DFT results

TiZrCa2O6 in #12 was studied in AM05, where its mean electron effective mass equals 0.78 electron masses.
Within HSE, CuAgCd2Ga2Se6 in P1 is found to have a mean electron effective mass of 0.10 electron masses.
Within r²SCAN, ScRbTe2 in #166 is found to have a mean electron effective mass of 0.66 electron masses.
InMg2NaSe2S2 in #42 was studied in r²SCAN, where its mean electron effective mass equals 0.27 electron masses.
NbIrSn in F-43m was studied in WC, where its mean electron effective mass equals 0.22 electron masses.
Within GGA-PBEsol, NbScLaNaO6 in #146 is found to have a mean electron effective mass of 2.17 electron masses.
Within r²SCAN, SnSi6C7 in #160 is found to have a mean electron effective mass of 0.43 electron masses.
TaAlPb2O6 in #225 was studied in mBJ, where its mean electron effective mass equals 0.32 electron masses.
Within r2SCAN+SOC, HgBe3S3Se in #156 is found to have a mean electron effective mass of 0.35 electron masses.
Within HSE, SnSi2Ge2O9 in #5 (remark: doubtful) is found to have a mean electron effective mass of 1.78 electron masses.
HfGeO4 in C2221 was studied in GGA-PBEsol, where its mean electron effective mass equals 0.73 electron masses.
BaC2N2Se2 in C2/c was studied in r²SCAN (remark: doubtful), where its mean electron effective mass equals 1.64 electron masses.
ScBS3 in #12 was studied in r2SCAN+D3(BJ)-ATM+SOC, where its mean electron effective mass equals 1.96 electron masses.
Within HSE, Al2AsSb in #156 is found to have a mean electron effective mass of 0.13 electron masses.
BaAu2SnTe2Se2 in C2 was studied in BEEF-vdW, where its mean electron effective mass equals 0.45 electron masses.
Al6P4AsSb in #156 was studied in TASK, where its mean electron effective mass equals 0.37 electron masses.
Within WC, Al3As2P in P3m1 is found to have a mean electron effective mass of 0.31 electron masses.
SbPO2F6 in #2 was studied in r2SCAN+D3(BJ), where its mean electron effective mass equals 0.97 electron masses.
Ca4Sr2TeSeS4 in #5 was studied in GGA-PBEsol (remark: doubtful), where its mean electron effective mass equals 0.40 electron masses.
Within HSE, BiLi3S4 in #121 is found to have a mean electron effective mass of 0.76 electron masses.
ZnLiRbTe2 in #156 was studied in MVS, where its mean electron effective mass equals 0.22 electron masses.
Within r²SCAN, Ga2In3As4P in #160 (remark: doubtful: the gap is so narrow that the bands may be inverted) is found to have a mean electron effective mass of 0.02 electron masses.
Within r2SCAN+rVV10, SnAs2Te4 in R-3m (remark: doubtful: the gap is so narrow that the bands may be inverted) is found to have a mean electron effective mass of 0.05 electron masses.
V2ScYO8 in #119 was studied in GAM, where its mean electron effective mass equals 1.18 electron masses.
Within GGA-PBEsol, MoNa2OBr5 in #107 (remark: not the ground state; doubtful) is found to have a mean electron effective mass of 1.21 electron masses.
Within HSE, ZnHg2STe2 in #8 is found to have a mean electron effective mass of 0.05 electron masses.
TiZrS4Br3Cl in #1 was studied in vdW-DF-C09, where its mean electron effective mass equals 2.70 electron masses.
NaTaO2 in P63/mmc was studied in DFT-LDA, where its mean electron effective mass equals 1.31 electron masses.
Within GGA-PBEsol, AlTaSeCl4 in #5 is found to have a mean electron effective mass of 2.03 electron masses.
Cd2MgSeTe2 in C2 was studied in GGA-PBEsol, where its mean electron effective mass equals 0.06 electron masses.
magnesium hexafluorotitanate in #225 was studied in r2SCAN+D3(BJ) (remark: doubtful), where its mean electron effective mass equals 6.24 electron masses.
LiZnSO4F in C2/c was studied in r2SCAN+D3(BJ)-ATM, where its mean electron effective mass equals 0.53 electron masses.